DFT results

Formula & System & Theory & Remark & Quadrupole coupling constant C_Q of ¹¹⁵In [MHz] \\
\hline
amorphous InGaZnO4 & In atom (bonded to 5 O; 3.55 Å from the defect) at an O vacancy (charge 0; the missing O was bonded to 2 In and 1 Ga; nearest metals Ga at 1.7 Å, In at 1.9 Å, In at 2.7 Å, In at 3.5 Å and In at 3.6 Å) & HSE06 on r2SCAN geometries & such values missed their lab check, which had only other elements; a learned potential made the glass & 142 \\